DFT results

Al1 Fe2 Mn1 [Immm], +0.75% in-plane biaxial strain, (100)-oriented (pseudocubic {110}) / r2SCAN meta-GGA / calculated energy separation between the highest filled and lowest empty states 0.000 eV
ordered Cd₀.₂Hg₀.₈S [I-4m2], neutral interstitial Hg (Hgᵢ), supercell of 30 atoms / r2SCAN meta-GGA / calculated energy separation between the highest filled and lowest empty states 0.000 eV
ordered In₀.₇₅Ga₀.₂₅P [Cm], neutral In vacancy (V_In) (site 1 of 3), supercell of 32 atoms / HSE06 hybrid DFT / calculated energy separation between the highest filled and lowest empty states 0.000 eV
Mg3InGaO6 [R3m], N substituting for O (site 3 of 6), 1 in 18 / HSE06@PBE / calculated energy separation between the highest filled and lowest empty states 1.977 eV / total spin moment ms of the cell 1 μB / largest local magnetic moment (spin contribution) 0.255 μB
C1 Sn1 Te1 Zn1 [I2₁2₁2₁], biaxial ε∥ = -1% on (001) ≡ {001}_tet / DFT (PBEsol) / calculated energy separation between the highest filled and lowest empty states 0.000 eV
layered alpha-lithium aluminium oxide, neutral H at an interstitial site (Hᵢ), supercell of 28 atoms / SCAN / calculated energy separation between the highest filled and lowest empty states 2.745 eV
InGa3Se4 [P3m1], Bi substituting for Se (site 3 of 4), 1 in 16 / PBE+D3(BJ) (remark: doubtful: the moment doesn't fit the electron count, so bands are partly filled on this k-mesh) / calculated energy separation between the highest filled and lowest empty states 0.000 eV
Fe1 Ni1 Sb1 [R3m] / AM05+U / calculated energy separation between the highest filled and lowest empty states 0.000 eV
As3 Ga2 In4 P3 [Cm], neutral P antisite on the Ga site (P_Ga) (next to 1 As and 3 P), supercell of 36 atoms / r²SCAN+D4 / calculated energy separation between the highest filled and lowest empty states 0.109 eV
As1 In6 P4 Sb1 [Cm], Se replacing P (Se_P) (site 1 of 4), doped with 12.5% selenium / DFT-LDA / calculated energy separation between the highest filled and lowest empty states 0.000 eV
Na1 Sb1 Sn1 [P6₃mc], neutral Sn antisite on the Na site (Sn_Na), supercell of 24 atoms / DFT (PBE) / calculated energy separation between the highest filled and lowest empty states 0.000 eV
ordered Ge₀.₁₂₅Si₀.₈₇₅ [Pm], neutral Si vacancy (V_Si) (site 3 of 7), supercell of 32 atoms / DFT (PBEsol) / calculated energy separation between the highest filled and lowest empty states 0.000 eV
ordered Hf₀.₅Zr₀.₅SiSe₀.₇₅S₀.₂₅ [Cm], Ni replacing Si (Ni_Si), 1 out of 16 / DFT-LDA / calculated energy separation between the highest filled and lowest empty states 0.000 eV
ordered W₀.₅Mo₀.₅SeTe [P3m1], neutral Te antisite on the W site (Te_W), supercell of 24 atoms / rev-vdW-DF2 / calculated energy separation between the highest filled and lowest empty states 0.000 eV
Ge5Si [Cm], neutral Ge vacancy (next to 2 Ge and 2 Si), 30-atom cell / r2SCAN meta-GGA (remark: doubtful: the moment doesn't fit the electron count, so bands are partly filled on this k-mesh) / calculated energy separation between the highest filled and lowest empty states 0.000 eV
Al1 S2 Tl1 [P6₃/mmc], In replacing Al (In_Al), 1 out of 8 / optB88-vdW / calculated energy separation between the highest filled and lowest empty states 0.176 eV
MgZn5O6 [Cm], N substituting for O (site 5 of 6), 16.7% N / AM05 / calculated energy separation between the highest filled and lowest empty states 0.000 eV
B3 In1 P2 Sb2 [R3m], Cd replacing In (Cd_In), 1 out of 4 / r2SCAN meta-GGA / calculated energy separation between the highest filled and lowest empty states 0.000 eV
As1 B5 N2 P2 [Cm] / DFT (PBE) / calculated energy separation between the highest filled and lowest empty states 0.158 eV
ordered In₀.₅Ga₀.₅N [Pmn2₁], S replacing N (S_N) (next to 3 Ga and 1 In), doped with 25% sulfur / PBEsol+D3 / calculated energy separation between the highest filled and lowest empty states 0.000 eV
Al2 Ga1 N3 [Cmc2₁], neutral N antisite on the Ga site (N_Ga), supercell of 24 atoms / HSE06@PBE / calculated energy separation between the highest filled and lowest empty states 1.474 eV
Pb1 S1 Se2 Sn2 [P3m1], Bi replacing Sn (Bi_Sn) (next to 3 S and 3 Se), doped with 25% bismuth / r2SCAN meta-GGA / calculated energy separation between the highest filled and lowest empty states 0.000 eV
Ga1 In2 Sb3 [I-4m2], Cd replacing Ga (Cd_Ga), 1 out of 5 / rSCAN / calculated energy separation between the highest filled and lowest empty states 0.000 eV
ordered MoS₁.₂₅Se₀.₂₅Te₀.₅ [P3m1] / DFT-LDA / calculated energy separation between the highest filled and lowest empty states 0.000 eV
aluminium nitride, Ge replacing Al (Ge_Al) in a sheet, 1 out of 16 / WC / calculated energy separation between the highest filled and lowest empty states 0.000 eV
Se5 Te1 [C2], Sb replacing Se (Sb_Se) (site 3 of 3), doped with 5% antimony / r²SCAN+D3(BJ) / calculated energy separation between the highest filled and lowest empty states 0.000 eV
Ag1 As1 Sr1 [P6₃/mmc], Pb replacing Ag (Pb_Ag), 1 out of 8 / DFT (PBEsol) / calculated energy separation between the highest filled and lowest empty states 0.000 eV
ordered Ge₀.₇₅Si₀.₂₅ [R3m], neutral interstitial Ge (Geᵢ), supercell of 28 atoms / r²SCAN+rVV10 / calculated energy separation between the highest filled and lowest empty states 0.000 eV
In4Te2SeS [P3m1] / DFT-LDA / calculated energy separation between the highest filled and lowest empty states 0.085 eV
ordered MoS₀.₂₅Te₁.₇₅ [P3m1], neutral Cu at an interstitial site (Cuᵢ), supercell of 36 atoms / HSE06 hybrid DFT (remark: doubtful: the step to a band edge, which was taken from another method's bands, may not hold here) / calculated energy separation between the highest filled and lowest empty states 0.000 eV
As1 In3 P2 [P3m1], Ge replacing P (Ge_P) (site 1 of 2), doped with 25% germanium / SCAN / calculated energy separation between the highest filled and lowest empty states 0.000 eV
Ge3As4 [P-43m], neutral Ge-on-As antisite, 28-atom cell / SCAN / calculated energy separation between the highest filled and lowest empty states 0.000 eV